First-principles data

PET-OMat-S+D3(BJ) (machine-learned potential) run on 3R-molybdenum disulfide (space group R3m), Y_Mo, site fraction 1/12 finished: energy of substitution = 0.14 eV
SOGGA run on AgLaMg2 (space group F-43m), Y_La, site fraction 1/8 finished: density of states within about 0.4 eV of the Fermi energy = 0.583 states/eV per atom
HSE06 run on Br6LiRb2Rh(10-10) slab (space group P-3m1), t_film = 6.3 Å finished: calculated E_gap = 3.11 eV
PBEsol+SOC run on Hg2PoTe (space group P4/mmm) (remark: doubtful: it includes the strain energy of another functional's geometry) finished: mixing energy relative to HgPo and HgTe in the Fm-3m structure = 11.48 meV/atom
HSE06 run on L10 AuCu, Ti_Cu, site fraction 1/16 finished: energy of substitution = -0.42 eV
LDA run on BiCu2LaO2Se2 (space group P4mm), Cd_Bi, site fraction 1/4 (remark: doubtful: it includes the strain energy of another functional's geometry) finished: energy of substitution = 0.50 eV
optB86b-vdW run on Cu3Au-type CrPt3, Sb_Cr, site fraction 1/8 (remark: doubtful: it includes the strain energy of another functional's geometry) finished: energy of substitution = 0.54 eV
HISS run on TeSe2 (space group R-3m), sheet, 1 layer finished: calculated E_gap = 1.02 eV